Computed values

We ran PET-MAD-S 1.6 (machine-learned potential) on Sb2Te3 (Fdd2, no. 43) and found that its E_form is -0.05 eV/atom. In experiments on Sb2Te3 (rhombohedral, R-3m), the formation enthalpy is -56.5 kJ/mol (298 K).

We ran DFT (r2SCAN) on Au2ZnGeS4 (Pmn21) and found that its E_form is -0.32 eV/atom.

When Sn3SiGe4C8 (Fmm2, no. 42) is calculated with PET-OMat-S (machine-learned potential), the E_form is 0.48 eV/atom.

We ran r2SCAN+SOC on PdBiAs (P2_13, no. 198) (remark: doubtful: it includes the strain energy of another functional's geometry) and found that its E_form is -0.21 eV/atom.

We ran DFT-LDA on MgPtNiAl (F-43m) (remark: doubtful: it includes the strain energy of another functional's geometry) and found that its E_form is -0.72 eV/atom.

We ran DFT (r2SCAN) on CaAuBi2 (I4/mmm, no. 139) and found that its E_form is -0.48 eV/atom.

When Au2In2BiSb (P-4m2, no. 115) is calculated with PET-MAD-S 1.6 (machine-learned potential), the E_form is -0.11 eV/atom.

We ran DFT (r2SCAN) on MgScAu2 (P6_3/mmc, no. 194) and found that its E_form is -0.74 eV/atom.

We ran optB88-vdW on Hf4TiSSe9 (Cm, no. 8) (remark: doubtful: it includes the strain energy of another functional's geometry) and found that its E_form is -1.39 eV/atom.

We ran OFR2 on Ti2CAs (P63/mmc) and found that its E_form is -1.03 eV/atom.

When Hf2TiNbN4 (I-4m2) is calculated with MACE-MPA-0 (machine-learned potential), the E_form is -1.59 eV/atom.

When Fe2Pt2Ni5 (C2/m, no. 12) is calculated with DFT (r2SCAN), the E_form is -0.09 eV/atom.